TiNb2Ge6 (C222), neutral Ge vacancy (next to 5 Ge, 4 Nb and 1 Ti), 36-atom cell, from the pure elements by PET-OMAD-S (machine-learned potential) → defect formation energy 1.6 eV